First-principles data

Calculations on the neutral V_{P} defect in Ca3As2P in #189 (36-atom cell, chemical potentials of the pure elements) with PBEsol yield an E_f of 1.92 eV.

With HSE06, we obtain for the (1 1 0) surface plane of Ga2PBi in #122 (slab thickness = 8.3 Å) a calculated smallest valence-to-conduction band gap at the same k-point of 1.587 eV.

Calculations on the (001) surface of CsKO in C2/m (20.3 Å film) with GAM yield a CBM depth below vacuum of 1.64 eV.

With r2SCAN+rVV10, we obtain for the Zn_{In} defect (9-fold site) in Y3PtIn5 in #157 (1 of 15 replaced) a D(E) averaged from about 0.4 eV below to about 0.4 eV above E_F of 0.297 states/eV per atom.